First-principles data

rev-vdW-DF2//r2SCAN+rVV10 run on reconstructed clean β-Ga2O3(010) surface after adsorption of 10.2 HCl molecules per nm², removal of one surface atom as H2O(g), surface area of 1.37 nm² per cell (remark: not checked against measurements; a rebuilt layer, which a real surface needn't reach; an upper bound) finished: removal energy at the easiest site found, with any ligands taken from the surface = 0.56 eV
DFT (PBEsol) run on AlN(0001), with NH2 on three in four of the top Al atoms and NH3 on the rest, band of the Al-N stretch of NH2 bonded to Al (mixed with the motion of the slab's own bonds; wag of NH2 bonded to Al; the lower in wavenumber of 2 such; 11 modes per cell), 1.0 nm² cell (remark: the slab has an unscreened polarization field) finished: harmonic freq. (intensity-weighted avg.) = 640 1/cm